{"compound": "3R-LaCuO2", "method": "r²SCAN", "net moment [μB/atom]": 0.00}
{"compound": "LuAlO3", "space_group": "Pnma", "method": "PBE0", "theoretical least direct gap [eV]": 8.48, "density [g/cm³]": 8.36, "energy above competing phases [meV/atom]": 14, "measured": "density = 8.34 g/cm³ (perovskite, single crystal)"}
{"compound": "o-MgB12C2", "method": "r²SCAN", "electronic permittivity by r2SCAN": 7.40}
{"compound": "Ni2Sb", "space_group": "P4/nmm", "system": "(001) surface", "method": "the study of adsorption in HSE06 (starting from r²SCAN's structures)", "adsorption energy of H by HSE06 [eV]": 0.25, "adsorption energy of CO by HSE06 [eV]": -1.32, "adsorption energy of H less that of CO by HSE06 [eV]": 1.57}
{"compound": "InO(NO3)", "space_group": "P2_1/c", "system": "(001) surface", "method": "band alignment in G0W0 (on r²SCAN's bands)", "ionisation energy by G0W0 [eV]": 10.32, "electron affinity by G0W0 at the most stable face [eV]": 5.70}
{"compound": "SrHfO3", "space_group": "Pnma", "method": "G0W0@r²SCAN", "theoretical excess of the least direct gap over the band gap by G0W0, before the exciton [eV]": 0.04}
{"compound": "BaBeSiO2F4", "space_group": "P2_1", "method": "r²SCAN", "density [g/cm³]": 3.66, "energy above competing phases [meV/atom]": 40, "cohesive energy [eV/atom]": 5.78}
{"compound": "LiAgBeSiS4", "space_group": "I-4", "method": "HSE06", "theoretical band gap [eV]": 3.80}
{"compound": "manganese cobalt silicide (MnCo3Si4)", "space_group": "R3", "method": "r²SCAN", "density [g/cm³]": 6.62, "energy above competing phases [meV/atom]": 32, "cohesive energy [eV/atom]": 4.93, "states at Fermi level [per eV per atom]": 0.07}
{"compound": "palladium tin germanide (Pd3Sn2Ge)", "space_group": "P2_1/c", "method": "r²SCAN", "theoretical band gap [eV]": 0.00}
{"compound": "iron aluminum antimonide (Fe4AlSb2)", "space_group": "I4/mcm", "method": "r²SCAN, with faces that a learned potential relaxed and DFT didn't", "formation energy of a 5 nm particle, from slabs that a learned potential relaxed and DFT didn't [eV per atom]": 0.298}
{"compound": "yttrium aluminum nitride (YAl7N8)", "space_group": "Cm", "method": "HSE06", "theoretical band gap with spin-orbit coupling [eV]": 4.54}